DFT results

- cubic CmNi2 (space group Fd-3m): r2SCAN (remark: not the ground state) computed band gap 0.00 eV